Calculated properties

We ran r²SCAN on O bound to the Si vacancy in TaSi2 (P6222, No. 180) (O in 1-fold Si coordination) and found that its smallest ħω of the three localized O modes in a rigid host lattice is 38 meV, its O vibrational energy ħω (middle of three modes, frozen host lattice) is 45 meV and its highest of the three localised-mode energies of oxygen (frozen host) is 73 meV.